- the gas-phase dissociation Ru(acac)2(CO)2⁺ → Ru(acac)(CO)2⁺ + acac, acac: acetylacetonato: ωB97M-V//ωB97X-D3(BJ) (remark: not checked against measurements) 0 K dissociation energy 3.30 eV
- SiCl2 adsorbed on amorphous SiO2 with 4.1 OH per nm², coverage 0.69 per nm², intact: r2SCAN+rVV10 (remark: one small patch, and a learned potential made the glass; the surface is metastable, as it has a lower form; at best metastable, as a reacted form is lower in r2SCAN+rVV10) slab deformation energy 0.51 eV, adsorbate contribution to the deformation energy 0.17 eV, interaction energy between the distorted adsorbate and distorted surface -1.72 eV, ΔE_c,nl on adsorption (nonlocal dispersion term) -0.19 eV, change in zero-point energy upon adsorption 0.04 eV, maximum adsorbate vibrational wavenumber (harmonic approximation) 444 1/cm
- TiSi (Pnma), randomly placed interstitial O atoms, 6.2 per 100 lattice sites: r2SCAN on PBEsol geometries density of states at the Fermi level 0.36 states/(eV atom)
- freestanding HfO2 membrane with (110) faces and 8 cation layers, derived from the monoclinic P21/c polymorph, with 1 × (O replaced by 2 F) on each face per 38 Å² cell: LDA on r2SCAN+rVV10 geometries (remark: not checked against measurements) specific surface energy (mean of both faces, relative to the crystal and free HF and H2O at 0 K) 0.52 J/m^2, E − E_ref (ref.: bulk monoclinic P21/c with isolated HF and H2O at 0 K) 154.2 meV per cation, substitution energy per O replaced with 2 F, relative to the clean slab, with HF as reactant and H2O as by-product (negative if exothermic) -2.830 eV, magnitude of the vacuum potential step across the slab 0.00 eV
- SF6 adsorbed on Ru(0001), with a quarter layer of O in hcp hollows (2×2), coverage 0.99 per nm², intact: r2SCAN+rVV10 (remark: not checked against measurements; at best metastable, as a reacted form is lower in r2SCAN+rVV10) E_ads (negative for stable adsorption) -0.39 eV
- amorphous GaZnO_x (Ga/Zn = 5/1), O atom (bonded to 3 Ga at 1.84 to 1.88 Å), defect-free, quenched sample 2: r²SCAN (remark: such values missed their lab check; a learned potential made the glass) ¹⁷O NMR quadrupolar coupling parameter C_Q 5.10 MHz, electric-field-gradient (EFG) asymmetry η 0.27
- low-density non-crystalline InGaZnO4 (mass density 5.24 g/cm³), In atom (bonded to 6 O; 3.85 Å from the defect) at an O vacancy holding two H (charge +2; as one H on metal and a hydroxyl; the missing O was bonded to 2 In and 1 Ga; nearest metals Ga at 1.8 Å, In at 2.3 Å, In at 2.4 Å, Ga at 3.2 Å and In at 3.4 Å): HSE06 on r2SCAN geometries (remark: such values missed their lab check, which had only other elements; a learned potential made the glass) ¹¹⁵In C_Q 186 MHz
- diamond cubic silicon, complex formed by the nitrogen interstitial and arsenic on a lattice site, charge 0, Cs symmetry: PBEsol at r2SCAN's lattice mean bond length d_N–Si from the defect N to its 2 nearest Si atoms (64-atom host supercell, 1×1×1 k-mesh) 1.730 Å